According to transition-state theory on HSE06-D3(BJ)//r2SCAN+rVV10, the reaction O-H* + HfCp2Me2 → O-Hf(C5H5)2Me* + CH4 (HfCp2Me2 = bis(cyclopentadienyl)dimethylhafnium) at a full inhibitor layer of bis(dimethylamino)dimethylsilane (bound by SiMe2(NMe2)2 + H* → SiC4H12N* + C2H7N; 2.1 per nm²) on amorphous SiO2 with 4.1 OH per nm² (1.45 nm² cell, gas at 10 Pa) (remark: not checked against measurements; one patch of a glass that a learned potential made; the slab has a lower form; with estimated vibrations) has an Arrhenius activation energy for reaction from the adsorbed state (250 °C) of 1.65 eV, a log10 of the surface reaction rate constant relative to the adsorbed state, k in s⁻¹, T = 250 °C of -4.5, a log10(k_−1/s⁻¹) for the reverse step at 250 °C of -6.1 and a log10 of the probability of reaction per gas-surface collision at 250 °C of -14.5. At the scalar-relativistic MP2 level, a neutral Cd atom interacting with a neutral Bi atom in vacuum (zero of energy at infinitely separated atoms, lowest electronic state obtained) (remark: not checked against measurements) shows an interaction energy at a separation of 0.9 Å of 546.9 eV, an interaction energy at a separation of 1 Å of 349.9 eV and an interaction energy at a separation of 1.1 Å of 225.7 eV.